| Formula | Symmetry | Case | Functional | Electronic DOS in a window of about ±0.4 eV centered on the Fermi energy [states/eV per atom] |
|---|---|---|---|---|
| tetragonal Rh₈CuNi | P4/mmm, tetragonal | 1:1 superlattice | DFT-PBEsol | 1.410 |